First-principles data

| Formula | Symmetry | Method | Result | expt. |
|---|---|---|---|---|
| Ag1 Ba1 Cl5 Rb2 | Cmc2_1 | r2SCAN+rVV10 shifted to the HSE06 gap | n (E ∥ a, λ = 589 nm) 1.72; refractive index at 589 nm for light polarized along b 1.70; refractive index for 589 nm light polarised parallel to the c-axis 1.70 | - |
| Li6 N4 W1 | P4_2/nmc | r2SCAN shifted to the HSE06 gap | ordinary-ray index of refraction at a wavelength of 589 nm 2.31; refractive index for 589 nm light polarised parallel to the c-axis 2.16 | - |
| C6H6CdN4O4 | P-1 | r2SCAN+rVV10 shifted to the HSE06 gap | refractive index at 589 nm for light polarized at 18° to a 1.67; refractive index for 589 nm light polarised at an angle of 35° to the b-axis 1.83; n at 589 nm along the indicatrix axis 32° from the crystallographic c axis 2.15 | - |
| Bi2Te3 | R3m | r2SCAN shifted to the HSE06 gap+SOC | ordinary-ray index of refraction at a wavelength of 589 nm 4.10; refractive index for 589 nm light polarised parallel to the c-axis 5.17 | Bi2Te3 (R-3m): refractive index = 9 (at 15000 nm); Bi2Te3 (phase not stated): refractive index = 9.2 (single crystal, in the basal plane, over 8-14 um wavelength) |
| Cu1 In1 S2 | Pnma | r2SCAN shifted to the HSE06 gap | n (E ∥ a, λ = 589 nm) 3.41; refractive index at 589 nm for light polarized along b 3.48; refractive index for 589 nm light polarised parallel to the c-axis 4.03 | Cu1 In1 S2 (I-42d): refractive index = 2.6195 (at 1600 nm, in the basal plane, 298 K), refractive index = 2.5918 (at 2000 nm, along c) |
| C7H5MnNO5 | P2_1/c | r2SCAN+rVV10 shifted to the HSE06 gap | refractive index at 589 nm for light polarized at 3° to a 1.63; refractive index (589 nm, nearly ⊥ ab plane) 1.87; refractive index at 589 nm for light polarized along b 1.89 | - |
| Br9 Cd1 Cs3 Ge2 | P-3m1 | r2SCAN+rVV10 shifted to the HSE06 gap | ordinary-ray index of refraction at a wavelength of 589 nm 2.59; refractive index for 589 nm light polarised parallel to the c-axis 2.90 | - |
| F2 Mn1 Sr2 Te2 | P-4m2 | r2SCAN shifted to the HSE06 gap | ordinary-ray index of refraction at a wavelength of 589 nm 2.45; refractive index for 589 nm light polarised parallel to the c-axis 2.29 | - |
| F6 Hf1 In2 | C2/m | r2SCAN+rVV10 shifted to the HSE06 gap | n at 589 nm along the indicatrix axis 49° from the crystallographic c axis 1.81; refractive index at 589 nm for light polarized along b 1.82; refractive index at 589 nm for light polarized at 29° to a 2.26 | - |
| Cu2 Se1 | P4_32_12 | r2SCAN shifted to the HSE06 gap | ordinary-ray index of refraction at a wavelength of 589 nm 4.38; refractive index for 589 nm light polarised parallel to the c-axis 4.43 | - |
| In2 O3 Ti1 | Pnma | r2SCAN+U shifted to the HSE06 gap | n (E ∥ a, λ = 589 nm) 3.03; refractive index at 589 nm for light polarized along b 3.51; refractive index for 589 nm light polarised parallel to the c-axis 3.48 | - |
| Cl2 F1 La1 | C2/c | r2SCAN shifted to the HSE06 gap | refractive index at 589 nm for light polarized along b 1.73; n at 589 nm along the indicatrix axis 10° from the crystallographic c axis 1.75; refractive index at 589 nm for light polarized at 30° to a 1.80 | - |